Calculated properties

Calculations on gaseous ReOCl (name: chlorooxorhenium) with binary-encounter-Bethe (BEB) theory on G0W0 levels//ωB97X-D3(BJ) (remark: not checked against measurements) yield a total electron-impact ionization cross section at 70 eV of 10.4 Å², a total electron-impact ionization cross section at 100 eV of 10.2 Å², a total electron-impact ionization cross section at 200 eV of 8.14 Å², a total electron-impact ionization cross section at 500 eV of 4.83 Å² and a total electron-impact ionization cross section at 1000 eV of 2.94 Å².
With binary-encounter-Bethe (BEB) theory on G0W0 levels//ωB97X-D3(BJ), we obtain for gaseous Zn(OH)(dmap) (name: (1-dimethylamino-2-propoxo)(hydroxo)zinc) (remark: not checked against measurements) a total electron-impact ionization cross section at 70 eV of 22.1 Å², a total electron-impact ionization cross section at 100 eV of 22.3 Å², a total electron-impact ionization cross section at 200 eV of 18.9 Å², a total electron-impact ionization cross section at 500 eV of 11.9 Å² and a total electron-impact ionization cross section at 1000 eV of 7.44 Å².